Calculated properties

At the ωB97M-V/SMD//B3LYP-D4 level, Si nitride Si-N bond cleavage by F⁻ (Si(NH2)2F-NHSiH3 cluster, water as solvent) (microsolvated by 6 extra waters, 1 mol/L etchant, associative route) (remark: this method missed its lab check) shows an electronic energy of the sixth intermediate relative to the separated reactants (adduct) of -73.3 kJ/mol, an electronic energy of the seventh transition state relative to the separated reactants (H transfer) of -43.1 kJ/mol, an electronic energy of the seventh intermediate relative to the separated reactants (adduct) of -48.2 kJ/mol, an electronic energy of the eighth transition state relative to the separated reactants (H transfer) of -33.5 kJ/mol, an electronic energy of the eighth intermediate relative to the separated reactants (adduct) of -44.8 kJ/mol and an electronic energy of the ninth transition state relative to the separated reactants (Si-N breaks) of -38.7 kJ/mol.